crystal  case  theory  remark  mean Born effective charge of La [e]  mean Born effective charge of Hf [e]  mean Born effective charge of P [e]  mean Born effective charge of O [e]
tetragonal (P42/nmc) HfO2 with La on 3.12% of the cation sites and P on 3.12% of the cation sites  stress-free, one quasi-random Hf30LaPO64 cell  r2SCAN+rVV10  the tetragonal cell is distorted, and is tetragonal only on average  4.21  5.23  4.05  -2.58